Simulation summary

rev-vdW-DF2 run on hydrogenation of the surface acac ligand to Hacac* by N2H4*, leaving NH2NH*, on Rh(100), Hacac: acetylacetone (enol), acac: acetylacetonate (remark: this method missed its lab check; a lower minimum lies just before the saddle) finished: activation barrier from the separately adsorbed reactants = 0.39 eV
r2SCAN+rVV10//rev-vdW-DF2 run on conversion of adsorbed CHC(O)O and adsorbed oxygen into adsorbed CC(O)O and adsorbed OH on Ir(100) (remark: the same calculation in rev-vdW-DF2 missed its lab check) finished: activation barrier from the separately adsorbed reactants = 0.77 eV
optB88-vdW//rev-vdW-DF2 run on ALD surface step N2H4* + Br* → NH2NH* + HBr* on Mo(321) with 6.3 nm⁻² of preadsorbed Br, slab cell with a surface area of 1.11 nm² (remark: the same calculation in rev-vdW-DF2 missed its lab check on clean surfaces' barriers; the layer rearranges into a higher form than its reference, and a lower one may exist) finished: activation barrier from the separately adsorbed reactants = 1.85 eV, reverse activation barrier from the separately adsorbed products = 0.66 eV
rev-vdW-DF2 run on the reaction Ru(C2H5)Cp(CO)2* + O* → Ru(C2H4)Cp(CO)2* + OH* on Ru(10-11) (remark: this method missed its lab check; the barrier may be far too high, as the path may not begin at the reactant's lowest pose; only an estimate, as no saddle converged; further bonds break past the saddle) finished: activation barrier from the separately adsorbed reactants = 1.21 eV
rev-vdW-DF2 run on the reaction Pt(CH2CHCH2)2* + O* → Pt(CH2CHCH2)(CH2CHCH)* + OH* on Pt(111) (remark: this method missed its lab check) finished: activation barrier from the separately adsorbed reactants = 1.30 eV
rev-vdW-DF2 run on the reaction AlH(CH3)2* + RuCl4* → AlH(CH3)2Cl* + RuCl3* on Al/Ru-terminated RuAl(110) (remark: this method missed its lab check; close to its periodic image, so may depend on the cell's size; the barrier may be too low, as DFT didn't follow the whole path) finished: activation barrier from the separately adsorbed reactants = 0.87 eV